ωB97M-V//ωB97X-D3(BJ) predicts that the gas-phase dissociation MoCp(CO)2(NO)⁺ → MoCp(CO)2 + NO⁺ (remark: not checked against measurements; far from the other functionals; the double hybrid and the other functionals disagree) has a dissociation energy at 0 K of 5.04 eV.
RPBE ΔSCF on r2SCAN+rVV10 geometries predicts that a surface Ti atom (bonded to H and 5 N; 0.1 Å above the adsorbate-free surface's top heavy atom) beside adsorbed atomic H on clean TiN(100) surface (coverage 0.86 per nm²) (remark: its lab check passed, but had no case like this) has a Ti 2p3/2 binding energy shift relative to the substrate peak of 0.18 eV.